First-principles data

[r2SCAN+rVV10] TmCuS2 in Pnma, orthorhombic (remark: 4f moments left out): net magnetization = 0.0 μB/atom
[r²SCAN] Er2Ir2Al in Immm: formation enthalpy = -1.1 eV per atom
[HSE06] La9Al5S21 in P63: formation enthalpy = -2.0 eV per atom
[the study of a defect in HSE06 (in r2SCAN's lattice)] ordered Sn0.875Ge0.125O2 in Immm, orthorhombic, Cr atom occupying a Sn lattice site (Cr_{Sn}): HSE06 donor ionization energy = 2.45 eV, defect acceptor ionization energy E_A − E_V calculated with HSE06 = 1.74 eV, distance of the deepest charge transition level from the closer band edge, calculated with HSE06 = 1.11 eV
[r2SCAN+rVV10] AgGe2As3 in Cc, monoclinic: compression modulus = 67 GPa
[r²SCAN] TiMoTc2 in Fm-3m: E_surf for the lowest-energy termination of the most easily formed face = 3.02 J/m^2, work function Φ for the most stable facet and termination = 4.51 eV
[RPBE] SrNiSn3(112) surface in I4mm, tetragonal (remark: on the Ni side of (112), C next to Ni, O to Sn and Sr): RPBE energy barrier for dissociative chemisorption of CO2(g) = 0.749 eV, activation barrier E_a for CO2(ads) dissociation calculated with the RPBE functional = 1.17 eV, RPBE transition-state energy for CO2 dissociation = 0.75 eV
[r2SCAN, without spin-orbit coupling, over all directions] Ra2Sc2O5 in Pbam, orthorhombic: electron band mass = 1.23 m0